DFT results

the hcp cobalt (10-10) surface [No. 194] (8.6 Å thin film) was studied in PBEsol, where its magnetic moment equals 1.7 μB/atom.
the nickel (110) surface [No. 225] (9.8 Å thin film) was studied in PBEsol, where its magnetic moment equals 0.7 μB/atom.
Within PBE, CoAu [No. 123] is found to have a magnetic moment of 0.9 μB/atom.
the TiVO4 (100) surface [No. 119] (7.5 Å thin film) was studied in PBE, where its magnetic moment equals 0.1 μB/atom.
Within PBE, the iron palladium (10-10) surface [No. 166] (3.9 Å thin film) is found to have a magnetic moment of 1.7 μB/atom.
Within r2SCAN, C14 ZrMn2 is found to have a magnetic moment of 0.7 μB/atom.
L12 Fe3Ni [No. 221] was studied in LDA, where its magnetic moment equals 2.1 μB/atom.
The (110) surface of RuIrCo3 [I4mm] (7.4 Å film) was studied in r2SCAN, where its magnetic moment equals 1.3 μB/atom.
Within LDA, ZrCrCN [No. 156] is found to have a magnetic moment of 0.0 μB/atom.
Within LDA, the Cu2Sb-type manganese aluminum germanide (001) surface (5.8 Å thin film) is found to have a magnetic moment of 0.8 μB/atom.
rutile VO2 [P42/mnm] was studied in PBEsol, where its magnetic moment equals 0.3 μB/atom.
A (001)-oriented film of AgCu (thickness ≈ 9 Å, Ni substituted for the outermost Ag) was studied in LDA, where its magnetic moment equals 0.0 μB/atom.
Within PBEsol, the Fe2CoNi (110) surface [No. 47] (6.1 Å thin film) is found to have a magnetic moment of 1.9 μB/atom.
Within PBE, the (101) surface of PdNi2 [I4/mmm] (5.2 Å film) is found to have a magnetic moment of 0.6 μB/atom.
VNbO4 [No. 65] was studied in PBE, where its magnetic moment equals 0.3 μB/atom.
Within revPBE, a (110)-oriented film of MnGa (~9 Å thick ({100} of the parent cubic lattice)) is found to have a magnetic moment of 1.2 μB/atom.
Mn2CoNiP2 [Pmn21] was studied in PBEsol, where its magnetic moment equals 0.8 μB/atom.
Within optB88-vdW, the FeCo2 (0001) surface [No. 164] (18.5 Å thin film) is found to have a magnetic moment of 1.9 μB/atom.
A 2D sheet of ferric oxychloride [No. 59] (layer count 2) was studied in r2SCAN (remark: not the ground state), where its magnetic moment equals 1.7 μB/atom.
Within r2SCAN, a sheet of CrSiTe3 [R-3] (1 layer) is found to have a magnetic moment of 0.6 μB/atom.
the Fe3CoPdNi (010) surface [No. 8] (3.6 Å thin film) was studied in r2SCAN, where its magnetic moment equals 2.1 μB/atom.
Within PBEsol, rocksalt nickel monoxide (remark: doubtful) is found to have a magnetic moment of 0.5 μB/atom.
CrGe2Se3 [No. 71] was studied in r2SCAN, where its magnetic moment equals 0.7 μB/atom.
Within r2SCAN, the CoRu (11-20) surface [No. 166] (6.4 Å thin film) is found to have a magnetic moment of 1.1 μB/atom.
Within revPBE, Bh CoPt [No. 187] is found to have a magnetic moment of 1.1 μB/atom. When CoPt (L1_0, P4/mmm) is measured, the saturation moment per atom is 0.95 μB (sample only partially ordered, neutron diffraction).
B2 TiCo [No. 221] was studied in r2SCAN, where its magnetic moment equals 0.4 μB/atom.
Within BLYP, a (001)-oriented film of CoCu2 (thickness ≈ 11 Å, Ni substituted for the outermost Cu) is found to have a magnetic moment of 0.8 μB/atom.
Within HSE06, CrPCl [No. 156] is found to have a magnetic moment of 0.7 μB/atom.
awaruite (FeNi3) was studied in BLYP, where its magnetic moment equals 1.1 μB/atom. When it is measured, the saturation moment per atom is 1.22 μB (single crystal, 300 K, atomically ordered, volume magnetization).
Within vdW-DF-cx, the (001) surface of Fe3Ni2 [Immm] (13.3 Å film) is found to have a magnetic moment of 1.8 μB/atom.
rocksalt europium(II) oxide was studied in LDA, where its magnetic moment equals 3.5 μB/atom. In the lab, EuO (Fm-3m) shows a saturation moment per atom of 3.35 μB (NaCl type, 0 K).
Within r2SCAN, the Mn3Sn (0001) surface [No. 194] (4.2 Å thin film) is found to have a magnetic moment of 2.7 μB/atom.